Computed values

Q: What does DFT (LDA) give for Sn2PtS4Se2 (P3m1) (remark: doubtful: it includes the strain energy of another functional's geometry)?
A: The formation energy from the elements is -0.5 eV atom⁻¹.

Task: estimate the SevenNet-l3i5 (machine-learned potential) result for HfTiTa4Nb2C8 (P-1).
Answer: formation energy from the elements -0.7 eV atom⁻¹

Task: estimate the PBE+D3(BJ) result for Bi2Sb2SeTe5 (Pm).
Answer: formation energy from the elements -0.2 eV atom⁻¹

Q: What does PBE+D3(BJ) give for NaLi5CdCl8 (Immm) (remark: doubtful: it includes the strain energy of another functional's geometry)?
A: The formation energy from the elements is -1.8 eV atom⁻¹.

Task: estimate the DFT-PBEsol result for Pt2Mo-type VNi2 (Immm) (remark: doubtful: it includes the strain energy of another functional's geometry).
Answer: formation energy from the elements -0.2 eV atom⁻¹

Task: estimate the DFT-PBE result for Hf2Ti2NbC5 (Imm2) (remark: doubtful: it includes the strain energy of another functional's geometry).
Answer: formation energy from the elements -0.8 eV atom⁻¹

Task: estimate the DFT-PBE result for Sc8InGaAl2N12 (P-1).
Answer: formation energy from the elements -1.4 eV atom⁻¹

Q: What does PET-OMat-S (machine-learned potential) give for an isolated sheet of In3Te2S?
A: The formation energy from the elements is -0.4 eV atom⁻¹.

Task: estimate the DFT-PBEsol result for ordered RuP0.5As0.5 (Pmn2_1).
Answer: formation energy from the elements -0.4 eV atom⁻¹

Q: What does DFT-PBEsol give for Sr2HfTiO6 (I4/m)?
A: The formation energy from the elements is -3.4 eV atom⁻¹.

Q: What does DFT-PBEsol give for Ni2GeSi (Pmm2)?
A: The formation energy from the elements is -0.4 eV atom⁻¹.

Task: estimate the revPBE+D3(BJ) result for Li4Ag4S3O (Imm2) (remark: doubtful: it includes the strain energy of another functional's geometry).
Answer: formation energy from the elements -0.7 eV atom⁻¹